First-principles data

DFT (r2SCAN) predicts that the Mn_Cu + F_i defect complex in tetragonal copper dialuminide (CuAl₂) in I4/mcm, #140 (θ phase, supercell of 96 sites, pair separation 4.59 Å, no common host neighbour, F coordinated by 2 Al) has an excess relaxation volume of the pair over the two separated defects combined of 0.1 Å^3, a maximum host-atom displacement of 0.44 Å, a closest Mn-Cu contact of 2.41 Å, an off-centre shift of manganese relative to its lattice site of 0.02 Å and a closest F-Al contact of 1.77 Å.
PBE0-D3(BJ)//ωB97X-D3(BJ) gives the gas-phase dissociative ionization e⁻ + CoCp(CO)(CNMe) → CoCp(CO)⁺ + CNMe + 2 e⁻ (CNMe: methyl isocyanide) (remark: not checked against measurements; the double hybrid and the other functionals disagree; a ground state's spin is unsure) a thermochemical threshold E_th(0 K) of 8.62 eV.
RPBE predicts that one Ir adatom on the Ni(111) surface biaxially compressed by 1.5% (remark: not checked against measurements) has an E_d (hopping, easiest direction) of 0.034 eV.
r²SCAN on PBEsol geometries gives a random distribution of S on the Al sublattice of cubic aluminum (Al) in Fm3̄m, #225 (c = 2.9/100 per lattice site) (remark: many defects may have changed form on relaxing) a g(E_F), electronic density of states per atom at the Fermi level of 0.37 states/(eV atom).
DD-RSH-CAM gives Ni on Si's site in ZrSiO4 in I41/amd (remark: this method missed its lab check on levels) a ZPL energy for hole capture by the -2 charge state of 4.11 eV, a reorganisation energy λ for hole capture by a centre of charge -2 of 1.22 eV, a ⟨ħω⟩ (h⁺ capture, initial q = -2) of 88 meV, a S (Huang–Rhys, lower bound) for h⁺ capture at q = -2 of 13.9, a classical NMP hole-capture barrier (initial charge state -2) of 1.72 eV and a luminescence band maximum for radiative capture of a hole by the defect with charge -2 of 2.90 eV.
optB88-vdW//rev-vdW-DF2 predicts that the reaction Al(CH3CH(CH2)CH3)I* → Al(CH3CH(CH2)CH3)* + I* on Al/Cu-terminated η2-CuAl(001) (axes b < c < a) (remark: the same calculation in rev-vdW-DF2 missed its lab check) has an E_TS − E_IS, with the adsorbed reactant as initial state of 0.20 eV.
DD-PBE0 on r²SCAN geometries gives interstitial Co in amorphous HfAl₂O₅ (q = +2 e, averaged over the simulation cells) (remark: not checked against measurements; a learned potential made the glass; a lower path may be missing) an overall barrier to travel 10 Å from the most stable position of 2.15 eV.
HISS gives W on Ga's site with added H near the interface of amorphous SiO2 on β-Ga2O3(-201) (2.6 Å into the β-Ga2O3 from interface 1) (remark: one site in one model; includes a wider rearrangement of the stack; its depth differs with its charge; not checked against measurements) an ε(+2/+1) above the β-Ga₂O₃ valence band maximum of 4.04 eV and an ε(+1/0) above the β-Ga₂O₃ valence band maximum of 4.61 eV.
DFT (r2SCAN) predicts that an O atom (neighbours Ga at 1.81 Å (which has 3 O), Ga at 1.82 Å (4 O), Zn at 2.05 Å (5 O); 3.06 Å from the defect) at an O vacancy holding one H (charge 0; as H on metal; the missing O was bonded to 2 Ga and 1 Zn; nearest metals Ga at 1.6 Å, Ga at 1.9 Å, Zn at 2.3 Å, Ga at 3.0 Å and Ga at 3.3 Å) in amorphous Ga-Zn oxide (Ga:Zn = 5:1) (remark: not checked against measurements; a learned potential made the glass; this form is never the stable one in HSE06) has a Fermi contact coupling A_iso of ¹⁷O of -25.7 MHz, a ¹⁷O hyperfine coupling A_xx (smallest-magnitude principal value) of -13.8 MHz, a principal ¹⁷O hyperfine coupling constant of intermediate magnitude of -14.2 MHz and an oxygen-17 principal hyperfine parameter A of largest magnitude of -49.2 MHz.
HISS gives O interstitial near the amorphous Al₂O₃/amorphous InGaZn₄O₇ interface (depth 6.7 Å in amorphous InGaZn₄O₇ measured from interface 1, 2 O bonds in the +2 charge state, 1 Ga + 1 In + 2 Zn bonds in the -2 charge state) (remark: one site in one model; the same calculation in HSE06 missed its lab check) a U_eff (q = +1) of -0.11 eV, a U_eff (q = 0) of 1.38 eV and a U_eff (q = -1) of -1.03 eV.
DFT (r2SCAN) gives CdTe (F-43m) with Cl on 6.25% of the Te sites (9.0×10²⁰ cm⁻³) (periodic array of neutral dopants, at the undoped r2SCAN+rVV10 lattice) (remark: the same calculation in HSE06 missed its lab check) a change in optical m* on switching on spin-orbit coupling for the pristine host in the rigid-band approximation (RBA) at the same n-type carrier density of 1 %.
DFT (r2SCAN) gives the Cᵢ defect in cubic scandium oxide (lowest-energy structure on the migration pathway) (remark: a rival form or path lies close; not checked against measurements) a relaxation volume at charge -2, Fermi level at the top of the valence band of 11.6 Å^3 and a relaxation volume of the defect with charge -2, electron chemical potential at the CBM of 8.9 Å^3.
RPBE//r²SCAN+rVV10 predicts that the reaction SiH2CH3* + H* → SiH2* + CH4(g) (elimination from an adsorbed fragment; the group's CH3 leaves with the other site's H) at neighbouring atoms of two dimers in one row (Ge-SiH2CH3 and Ge-H) on otherwise H-passivated Ge(001)-2×1 surface (in-plane supercell area 2.56 nm²) (remark: not checked against measurements; a state with two lone dangling bonds may have a lower, spin-polarized form; other bonds change too; the path's product lies well above the lowest) has an E_rxn, adsorbed final state, no desorption of 0.94 eV.
ωB97M-V/SMD//B3LYP-D4 gives Si–O bond cleavage in the gallium silicate cluster model Si(OH)₃–OGa(OH)₂(H₂O) by F⁻ in aqueous solution (3 extra explicit H2O, [etchant] = 1 M, associative alternative to the lowest pathway found) (remark: this method missed its lab check; the metal has fewer neighbors than in many solids, so may react far more easily than its film; the metal may hold too few waters; forms with a further bridge, which can be much lower, were left out) a ΔG‡ at 25 °C (maximum rise in G from the reactants or any prior minimum) of 63.8 kJ/mol.
DD-RSH-CAM gives the Co_Ba defect in rhombohedral barium titanate (remark: less sure for a partly filled d or f shell; this method missed its lab check) a trap level E_t − E_v (-/0) of 4.51 eV and a trap depth E_c − E_t (-/0) of 0.68 eV.
rev-vdW-DF2//r²SCAN+rVV10 gives a neutral Se atom on Ge's site in H-terminated Ge(001)-(2×1) (in-plane supercell area 1.28 nm²) (remark: r2SCAN+rVV10 missed its lab check; includes a rearrangement of the surface) an E_seg(9→1), top layer, negative = favourable of -0.77 eV and a segregation energy to the 3rd atomic layer from the 9th, under a dimer row (negative = energetically favored) of -0.57 eV.